Calculated properties

Crystal  Symmetry  Case  Method  Result  expt.
ScAl₂Ge₂  P3̄m1, trigonal  wavelength: 633, thickness: 10  r²SCAN, from the optical spectrum  plasma frequency of the Drude term 4.46 eV  -
Cs₂MnCl₄  I4/mmm, tetragonal  -  r²SCAN+U+rVV10  largest site-resolved magnetic moment 4.47 Bohr magnetons; saturation magnetisation μ_0M_s 0.00 T; ferromagnetic stabilization energy relative to the lowest competing magnetic order -27 meV per magnetic atom  ordered moment = 4.9 μB (α (low-temperature, K2NiF4 type), for Mn, 4.2 K, neutron diffraction)
LiAlSnSe4  I-4  temperature: 300, mass of: Li, mass: 107.9  Boltzmann equation in r²SCAN+rVV10, with Li's mass set to 107.9  directionally averaged κL at 300 K from the r2SCAN phonon BTE with one element's mass altered 2.85 W/mK; r2SCAN Boltzmann-transport lattice thermal conductivity κl along the best-conducting direction at 300 K after mass substitution on one element 3.59 W/mK; κ_lat along the lowest-conductivity axis (T = 300 K, BTE, r²SCAN, mass of one atomic species changed) 2.48 W/mK; ratio of maximum to minimum directional lattice thermal conductivity at 300 K from the Boltzmann transport equation with r2SCAN and an altered atomic mass for one element 1.45; r2SCAN BTE isotope-pure κph at T = 300 K, averaged over directions, with one element assigned a different mass 2.91 W/mK; mean relative phonon linewidth at 300 K (BTE, r2SCAN, one element's mass changed) 1.71 %  -
Ca₃Cr₂O₇  Cmc2₁, orthorhombic  -  r²SCAN+U  magnetic moment 0.00 μ_B/atom  -
CuInTeS  I2₁2₁2₁, orthorhombic  gap: own, wavelength: 589, thickness: 500  r2SCAN  calculated offset of the absorption edge above Eg 0.04 eV; calculated Kane energy parameter of the lowest vertical band-to-band transition 1.57 eV; index of refraction at 589 nm 3.44; optical anisotropy Δn (589 nm) 0.212  -
Ni₃Ga₇  Im3̄m, cubic  -  PBEsol  elastic shear modulus 65 GPa; elastic modulus 165 GPa  -
(100)-oriented Ho₃Pd₃Ga₈ surface  Immm, orthorhombic  -  r2SCAN  work function 4.18 eV  -
Ru₅Ir  P6̄2m, hexagonal  -  r²SCAN+rVV10  atomic volume 13.5 Å^3/atom  -
SnGe₂O₆  P4₂/mnm, tetragonal  -  r²SCAN+rVV10  atomic volume 10.1 Å^3/atom  -
BaGeTeO₆  P6̄c2, hexagonal  -  r2SCAN  ω_max(Γ) without LO-TO splitting 734 cm⁻¹; Raman shift of the strongest line from 120 to 400 cm⁻¹ 216 cm⁻¹; Raman scattering efficiency of the strongest peak in the 120–400 cm⁻¹ range 16.5 10⁻⁹ per cm and steradian; Raman area ratio A_peak/A_total (strongest peak within 120–400 cm⁻¹ over full spectrum) 5 %; total Raman scattering efficiency in the 120–400 cm⁻¹ range (excluding LO modes) 37.5 10⁻⁹ per cm and steradian  -
La₃Mn₄Sn₄  Immm, orthorhombic  -  r2SCAN  magnetic moment 0.00 μ_B/atom  -
TiGe₂O₆  C2/c, monoclinic  -  HSE06  calculated smallest direct gap 5.20 eV; calculated electronic band gap Eg with SOC included 5.13 eV  -
Sc₂Zr₃N₄  P3̄m1, trigonal  -  PBEsol  atomic volume 12.8 Å^3/atom  -
ZnGeAsP  I2₁2₁2₁, orthorhombic  temperature: 900, bands: hse06, doping: 19  Boltzmann transport at a constant relaxation time (r²SCAN's bands fitted to HSE06's, with spin-orbit coupling)  Seebeck coefficient at 900 K and a hole concentration of 10¹⁹ cm⁻³ in the constant relaxation time approximation 444 μV K⁻¹; hole conductivity effective mass at 900 K and a carrier concentration of 10¹⁹ cm⁻³ 0.46 m₀; hole Fermi-surface complexity factor (carrier density 10¹⁹ cm⁻³, T = 900 K) 3.5; peak thermoelectric power factor (PF) for holes at 900 K with a constant relaxation time of 10 fs 66.7 μW/(cm K²); best-axis power factor S²σ at optimal hole doping at 900 K for a relaxation time of 10 fs 68.6 μW/(cm K²); p-type PF_best/PF_worst at 900 K and the optimal doping for the best axis 1.1  -
CsCu4Se3  P4/mmm  -  PBEsol  atomic volume 20.2 Å^3/atom  -
(011̄2)-oriented AuScO₂ surface  R3̄m, rhombohedral  -  r2SCAN  surface energy per unit area 0.82 J m-2  -
PdAsSe  P2₁3, cubic  -  r²SCAN+rVV10  crystal density 7.56 g/cc; decomposition energy (negative if stable) -55 meV per atom; cohesive energy (E_coh) 3.80 eV/atom; N(EF) 0.51 per eV per atom  PdAsSe (kalungaite, Pa-3): density = 7.59 g/cm³ (calculated from X-ray cell, natural mineral)
Ti₂TaC₃  P3̄m1, trigonal  -  r2SCAN  formation enthalpy -0.93 eV/atom  -
Sc₅O₅N  C2/m, monoclinic  -  r2SCAN  magnetic moment 0.00 μ_B/atom  -
chalcopyrite AgGaSe₂  -  -  r2SCAN  aa component of the lattice thermal conductivity tensor at 300 K (BTE with r2SCAN force constants) 0.83 W/mK; BTE-calculated b-direction phonon thermal conductivity κph at 300 K in r2SCAN 0.83 W/mK; κL,c(300 K) from DFT (r2SCAN) + phonon BTE 0.74 W/mK; phonon mean-free-path at a normalised accumulated thermal conductivity of 0.5 at 300 K (Peierls–Boltzmann equation, r²SCAN) 7.4 nm; isotope-pure κph at T = 300 K, averaged over directions (BTE, r2SCAN) 0.81 W/mK; Γ_4ph/Γ_total of heat-carrying phonons at 300 K (r2SCAN, BTE) 36.1 %  thermal conductivity = 1.1 W/(m K) (single crystal, in the basal plane), thermal conductivity = 1 W/(m K) (single crystal, along c)
ZnPt₃O₆  Cmmm, orthorhombic  -  r2SCAN  aa component of the lattice thermal conductivity tensor at 300 K (BTE with r2SCAN force constants) 21.76 W/mK; BTE-calculated b-direction phonon thermal conductivity κph at 300 K in r2SCAN 16.53 W/mK; κL,c(300 K) from DFT (r2SCAN) + phonon BTE 27.67 W/mK; phonon mean-free-path at a normalised accumulated thermal conductivity of 0.5 at 300 K (Peierls–Boltzmann equation, r²SCAN) 112.2 nm; isotope-pure κph at T = 300 K, averaged over directions (BTE, r2SCAN) 22.34 W/mK; Γ_4ph/Γ_total of heat-carrying phonons at 300 K (r2SCAN, BTE) 11.6 %  -
(101)-oriented LaIrPO surface  P4/nmm, tetragonal  -  r2SCAN  surface energy per unit area 0.88 J m-2  -
SrMgFe(PO₄)₂  P1̄, triclinic  -  r²SCAN+U  atomic volume 11.9 Å^3/atom  -
CuAu-type LiBi  -  -  r²SCAN+rVV10  magnetic moment 0.00 μ_B/atom  -